Computed values

bare W(110) slab, dicarbonyl(methylcyclopentadienyl)(nitrosyl)molybdenum adsorbed on a full inhibitor layer of acetic acid (bound by AcOH → C2H3O2* + ½ H2; 7.4 per nm²), supercell area of 1.48 nm² by transition-state theory on optB88-vdW//r²SCAN+rVV10 (remark: not checked against measurements; with estimated vibrations) -> log10 of the rate constant of molecular desorption in s⁻¹ (150 °C) 11.5, log10 of the rate constant of molecular desorption in s⁻¹ (250 °C) 12.7
amorphous SiO2 with 4.1 OH per nm², MoO2Cl2 adsorbed on a full inhibitor layer of butanoic acid (bound by nPrCOOH + OH* → C4H7O2* + H2O; 3.4 per nm²), 1.45 nm² cell by transition-state theory on rev-vdW-DF2//r²SCAN+rVV10 (remark: not checked against measurements; one patch of a glass that a learned potential made; the slab has a lower form; with estimated vibrations) -> log10 of the rate constant of molecular desorption in s⁻¹ (250 °C) 12.1
bare Ru(0001) slab, (cyclopentadienyl)tris(dimethylamido)hafnium adsorbed on a full inhibitor layer of isopropanol (bound by iPrOH → C3H7O* + ½ H2; 3.8 per nm²), supercell area of 1.57 nm² by transition-state theory on r²SCAN+rVV10 (remark: not checked against measurements; with estimated vibrations) -> log10 of the rate constant of molecular desorption in s⁻¹ (150 °C) 12.5
β-phase Si₃N₄(0001) covered by 6.0 OH and 6.0 NH per nm², bis(ethylcyclopentadienyl)ruthenium adsorbed on a full inhibitor layer of (dimethylamino)trimethylsilane (bound by SiMe3(NMe2) + H* → SiC3H9* + C2H7N; 2.0 per nm²), supercell area of 1.50 nm² by transition-state theory on r²SCAN+rVV10 (remark: not checked against measurements; the slab has a lower form; with estimated vibrations) -> log10 of the rate constant of molecular desorption in s⁻¹ (150 °C) 12.0
amorphous Al2O3 with 7.2 OH per nm², bis(tert-butylimido)bis(dimethylamido)molybdenum adsorbed on a full inhibitor layer of butylphosphonic acid (bound by BuPO3H2 + OH* → PC4H10O3* + H2O; 5.4 per nm²), 1.11 nm² cell by transition-state theory on rev-vdW-DF2//r²SCAN+rVV10 (remark: not checked against measurements; crowded by its periodic images; one patch of a glass that a learned potential made; the reference layer relaxed to a lower form; the slab has a lower form; with estimated vibrations) -> log10 of the rate constant of molecular desorption in s⁻¹ (150 °C) 12.5